First-principles data

- ClInTe (space group P2$_1$/c, no. 14): HSE06 calculated min. direct gap 2.53 eV
- Bi2ZnF8 (space group C2/m): HSE06, with r2SCAN's spin-orbit correction calculated photodiode band gap 5.42 eV
- MgSb$_4$Si$_2$Zn (space group I$\bar{4}$, no. 82): HSE06 magnetization M 0.00 μB per atom
- Ge$_5$Te$_6$ (space group C2/c, no. 15), spin polarization neglected: r2SCAN E$_f$ -0.01 eV per atom
- sphalerite SeZn: AMSET (on r2SCAN's bands) μ$_n$ (photodiode) 490.6 cm²/(V s), μ$_p$ in the photodiode 42.1 cm²/(V s)
- Ni$_{12}$P$_7$Sc$_2$ (space group P$\bar{6}$, no. 174): anisotropic Eliashberg theory in r2SCAN T$_c$ (anisotropic Eliashberg, r2SCAN) 0.2 K
- HfTi5C3 (space group C2/m), (001) surface: r2SCAN workfunction 4.39 eV
- Be$_2$La$_2$O$_5$ (space group C2/c, no. 15): MPB, on r2SCAN with the gap of HSE06 lower wavelength bound of a waveguide's anomalous-dispersion regime 532 nm